Crystal & Symmetry & System & Functional & Result \\
\hline
trigonal Pb₃SeTe₂(112̄0) surface & P3̄m1 & 9.1 Å film & HSE06@PBE & ionization potential 5.11 eV \\
monoclinic GeSi₇ & Pm & P_Ge, 1 in 4 & PET-OMAD-S (machine-learned potential) & substitution energy -0.05 eV \\
L12 NiPt₃ & Pm3̄m & Mn_Ni, 1 in 8 & DFT (r2SCAN) & lattice constant a 3.858 Å; mean distance from the doped site to its 12 nearest neighbours 2.735 Å; change in volume per atom 0.536 % \\
orthorhombic CuSe (copper monoselenide) & Pmmn & - & DFT-LDA & density of states within about 0.2 eV of the Fermi level 0.447 states/eV per atom; mean Fermi velocity 5.529 10⁵ m/s \\